HgCd2ZnS4 (Pmn2_1), (010)-oriented surface
functional: r2SCAN
E_vac − E_VBM: 6.20 eV

MgHg2ZnS4 (Pmn2_1), (010)-oriented surface
functional: r2SCAN
E_vac − E_VBM: 6.19 eV

PbGe2O6 (P-31m), (10-11)-oriented surface
functional: r2SCAN
E_vac − E_VBM: 7.64 eV

Y3CuGeS7 (P6_3), (10-10)-oriented surface
functional: r2SCAN
E_vac − E_VBM: 5.82 eV